DFT results

When interstitial gold in cubic scandia (space group Ia-3) is calculated with r²SCAN (remark: this charge state isn't settled), the Au–O nearest-neighbour bond length for charge +3 is 2.02 Å. When a gold atom occupying an yttrium lattice site in cubic yttria (space group Ia-3) (Wyckoff position 24d, coordinated by 6 O at an average distance of 2.28 Å) is calculated with r²SCAN, the Au–O nearest-neighbour bond length for charge -4 is 2.46 Å and the Δr(Au) from the lattice site, q = -4 is 1.36 Å.